formula & method & result \\
\hline
film of Fm-3m ErAs (100) on P-4m2 AlInP2 (001) [zincblende (100)] & r2SCAN+rVV10 & minimum atom–atom distance between film and substrate 2.95 Å; dipole potential step across the interface -0.51 eV \\
Pnma CoB(110) on P4/nmm SrHBr(001) & r2SCAN+rVV10 & minimum atom–atom distance between film and substrate 2.46 Å; dipole potential step across the interface 0.71 eV \\
P4/mmm BaNb7O9(001) on Im-3 IrP3(100) & r2SCAN+rVV10 & minimum atom–atom distance between film and substrate 2.49 Å; dipole potential step across the interface -2.65 eV \\
film of Pm-3m Pd3Sn (110) on C2 BaTi2O5 (10-1) & r2SCAN+rVV10 & minimum atom–atom distance between film and substrate 2.09 Å; dipole potential step across the interface 0.69 eV \\
film of P4/mmm CoPt (001) on I-42m Cu2CdGeTe4 (001) & r2SCAN+rVV10 & minimum atom–atom distance between film and substrate 2.33 Å; dipole potential step across the interface 0.11 eV \\
film of P4/mmm TiAl (110) on F-43m AlP (110) & r2SCAN+rVV10 & minimum atom–atom distance between film and substrate 2.42 Å; dipole potential step across the interface -0.37 eV \\
P63/mcm Ti5Si3(0001) on Fd-3m Si(111) & r2SCAN+rVV10 & minimum atom–atom distance between film and substrate 2.38 Å \\
film of C2/m Hf2Te (100) on Fd-3m Y2Ti2O7 (110) & r2SCAN+rVV10 & minimum atom–atom distance between film and substrate 2.20 Å; dipole potential step across the interface 1.08 eV \\
film of P6/mmm AlB2 (10-12) on Fdd2 Sr3As4 (010) & r2SCAN+rVV10 & minimum atom–atom distance between film and substrate 2.06 Å; dipole potential step across the interface 1.56 eV \\
film of I-4 Ni3P (110) on F-43m TaRuSb (110) & r2SCAN+rVV10 & minimum atom–atom distance between film and substrate 2.39 Å; dipole potential step across the interface 0.84 eV \\
film of Fm-3m ThN (111) on Fm-3m LaP (100) & r2SCAN+rVV10 & minimum atom–atom distance between film and substrate 2.95 Å; dipole potential step across the interface 0.27 eV \\
film of P42/mnm RuO2 (100) on Pnma GdGaO3 (001) & r2SCAN+rVV10 & minimum atom–atom distance between film and substrate 1.89 Å; dipole potential step across the interface 0.90 eV \\
film of Fm-3m ZrB12 (110) on P3121 Te (10-10) & r2SCAN+rVV10 & minimum atom–atom distance between film and substrate 2.20 Å; dipole potential step across the interface 0.24 eV \\
film of Fd-3m C (100) on P-4m2 Si3Ge (110) [diamond structure (100)] & r2SCAN+rVV10 & minimum atom–atom distance between film and substrate 1.85 Å \\
film of P63/mmc Hf (0001) on P-4m2 Si3Ge (112) [diamond structure (110)] & r2SCAN+rVV10 & minimum atom–atom distance between film and substrate 2.56 Å; dipole potential step across the interface -0.06 eV \\
P-6m2 MoP(10-11) on I-42d ZnGeP2(110) & r2SCAN+rVV10 & minimum atom–atom distance between film and substrate 2.38 Å; dipole potential step across the interface -0.50 eV \\